Calculated properties

compound & space group & system & method & remark & result \\
\hline
InTe & - & 2D sheet & PBE & - & electron affinity χ 4.03 eV \\
ordered Ge0.75Si0.25O2 & C2/m & Bi substitutional on Ge (site 1 of 2), 1 in every 9 substituted & PBE & doubtful: it includes the strain energy of another functional's geometry & substitution energy E_sub 4.42 eV \\
ordered Na0.75Li0.25H & Pm-3m & - & PBEsol & - & hole effective mass mh* harmonically averaged over directions 0.959 mₑ; G_VRH 23.67 GPa; VRH Young's modulus 55.00 GPa; frequency of the highest optical mode at Γ in the computed cell 913.9 cm⁻¹; polycrystalline Poisson's ratio ν (Hill average) 0.162; longitudinal sound speed in the polycrystalline material 6.619 km s⁻¹ \\
HfTi2N3 & P-3m1 & - & PBEsol & - & bulk elastic modulus 285 GPa \\